Simulation summary

interstitial O near the interface of orthorhombic Hf0.5Zr0.5O2(100) on amorphous Al2O3, 4.4 Å into the amorphous Al2O3 from interface 1, bonded to 3 Al at charge 0, bonded to 3 Al at charge -2, Fermi level at the VBM of orthorhombic Hf0.5Zr0.5O2, against O2 molecules by HISS (remark: one site in one model; a charge may be bound only by the small cell; its depth differs with its charge; not checked against measurements) => formation energy (q = -1) 4.34 eV
substitutional Ga on the Si site near the interface of SiO2 on the polar faces of Al0.25Ga0.75N, 1.8 Å into the amorphous SiO2 from interface 1, the metal face, (0001), of Al0.25Ga0.75N against SiO2, at a site bonded to 4 O, Fermi level at the VBM of Al0.25Ga0.75N, against α-Ga and Si by HISS (remark: one site in one model; a hybrid's energy for a metal is a doubtful reference; not checked against measurements) => formation energy (q = +1) 4.37 eV, formation energy (q = 0) 5.49 eV, formation energy (q = -1) 6.82 eV